Au<sub>8</sub>Cu<sub>7</sub>Mo [I4/mmm, #139], middle dopant–dopant configuration by PBEsol => DOS within ~0.4 eV of E<sub>F</sub> 0.384 states/eV per atom, E(pair) − E(isolated defects) -1.192 eV
Ni5Ge3 [P63/mcm], neutral Ni interstitial, 32-atom cell by r2SCAN => largest displacement magnitude among host-lattice atoms 0.269 Å
MoTa<sub>2</sub>W<sub>4</sub>(010) surface [Cm, #8], 6.7 Å thick film by r2SCAN+SOC => E<sub>vac</sub> − E<sub>F</sub> 4.81 eV
Ti<sub>2</sub>W<sub>5</sub> [R-3m, #166], Ta on the W site (next to 6 Ti and 8 W), dopant: Ta, 2.86% by HSE06 => DOS within ~0.4 eV of E<sub>F</sub> 0.689 states/eV per atom
Al<sub>2</sub>As<sub>4</sub>Ga<sub>5</sub>Sb<sub>3</sub> [P1, #1], neutral Sb-on-Al antisite defect (next to 3 As and 1 Sb), 42-atom host supercell, chemical potentials taken from the elemental phases by LDA (remark: doubtful: it includes the strain energy of another functional's geometry) => energy of formation 1.92 eV
Ti2Pd2In [P4/mbm], (100) surface, 11.0 Å film by r2SCAN+SOC => E<sub>vac</sub> − E<sub>F</sub> 3.87 eV
Cs<sub>2</sub>PbS<sub>4</sub>Zn<sub>2</sub> [C2/m, #12], Sb on the S site (3-fold site), 1/12 substitution by r2SCAN => lattice parameter along the a axis 16.08 Å, b-axis lattice constant 4.127 Å, c-axis lattice parameter 8.232 Å, average distance from the dopant site to its 3 nearest neighbors 2.703 Å, change in average atomic volume 2.303 %
IOSc, two-dimensional crystal by HSE06 => computed largest energy gap near the Fermi level 3.097 eV, computed energy separation between the highest filled and lowest empty states 3.097 eV
tetragonal BaO<sub>2</sub>(100) surface [I4/mmm, #139], 3.8 Å thick film by HSE12 => computed band gap E<sub>g</sub> 4.12 eV
IrLaO<sub>4</sub> [P2<sub>1</sub>/c, #14] by BEEF-vdW => DOS within ~0.4 eV of E<sub>F</sub> 0.673 states/eV per atom
GeSi<sub>5</sub>VW<sub>2</sub>(110) surface [I4mm, #107], 4.5 Å thick film by HSE06 => DOS within ~0.2 eV of E<sub>F</sub> 0.378 states/eV per atom
full-Heusler Co<sub>2</sub>GeMn, Fe on the Mn site, 1/8 substitution by SOGGA (remark: doubtful: the average over energy may be far from the value at the Fermi level itself, and can even change the other way) => spin polarization around the Fermi energy 46.64 %
Hf<sub>8</sub>Mo<sub>3</sub>Pb<sub>4</sub>W [I4/mmm, #139] by r2SCAN => DOS within ~0.4 eV of E<sub>F</sub> 0.460 states/eV per atom, mixing enthalpy with respect to P4/mmm Hf<sub>2</sub>MoPb and P4/mmm Hf<sub>2</sub>WPb -0.285 meV atom⁻¹
N<sub>3</sub>Ti<sub>2</sub>Zr [P-3m1, #164] by optPBE-vdW => DOS within ~0.4 eV of E<sub>F</sub> 0.398 states/eV per atom
MoNb<sub>6</sub>Sn [Pm-3, #200], neutral Nb vacancy, 32-atom host supercell, chemical potentials taken from the elemental phases by PBEsol => energy of formation 3.25 eV
HfNiSi3 [Cmmm], (010) surface, 10.1 Å film by HISS => DOS within ~0.2 eV of E<sub>F</sub> 0.339 states/eV per atom